Calculated properties

gas-phase reaction SiH2F2 → SiHF2 + H by RPBE//PBE0-D3(BJ) (remark: not checked against measurements) → enthalpy change for the reaction at 298 K 364.8 kJ mol⁻¹
gas-phase reaction Al(CH3CH(CH2)CH3)I2 → Al(CH3CH(CH2)CH3)I + I by ωB97M-V//PBE0-D3(BJ) (remark: not checked against measurements) → enthalpy change for the reaction at 298 K 337.4 kJ mol⁻¹
gas-phase insertion pathway from CuCl + SiH2 to Cu(SiH2Cl) by CCSD(T)//ωB97X-D3(BJ) (remark: the same calculation in ωB97M-V missed its lab check on transition metals' reaction enthalpies) → molar reaction enthalpy ΔrH at T = 298 K -246.3 kJ mol⁻¹
gas-phase reaction Al(CH3CH(CH2)CH3)2(CH3O) → Al(CH3O) + CH3CH(CH3)CH2CH2CH(CH3)CH3 by RPBE//PBE0-D3(BJ) (remark: not checked against measurements) → enthalpy change for the reaction at 298 K 49.2 kJ mol⁻¹
gas-phase reaction BCl2(OMe) → BHCl2 + HCHO by ωB97M(2)//PBE0-D3(BJ) (remark: not checked against measurements) → ΔH(298 K) of reaction 222.1 kJ mol⁻¹
the gas-phase reaction C2H4 → CH2CH + H by ωB97M-V//PBE0-D3(BJ) → enthalpy change for the reaction at 298 K 462.2 kJ mol⁻¹
gas-phase reaction HfCl3(NEt2) → HfHCl3 + EtN=CHMe by ωB97M-V//PBE0-D3(BJ) (remark: not checked against measurements) → ΔH(298 K) of reaction 207.2 kJ mol⁻¹, ΔG_rxn at 298 K and 1 bar 154 kJ mol⁻¹, ΔG_rxn at 500 K and 1 bar 115 kJ mol⁻¹, ΔG_rxn at 700 K and 1 bar 76 kJ mol⁻¹
the gas-phase reaction SiMe2(NMe2)2 + H2O → SiMe2(NMe2)(OH) + HNMe2 by PBE0-D3(BJ) (remark: not checked against measurements) → ΔH(298 K) of reaction -39.4 kJ mol⁻¹, reaction entropy ΔSr (298 K, 1 bar) 30 J/(mol K)